DFT results

When a neutral Rh vacancy in YZnRhGe2 (space group I-4m2) (25-atom cell) is calculated with hybrid DFT (HSE06), the average DOS within approximately ±0.4 eV of the Fermi level is 0.281 states/eV per atom. When CoPd2 (space group Immm, #71) is calculated with AM05, the calculated band gap is 0.00 eV.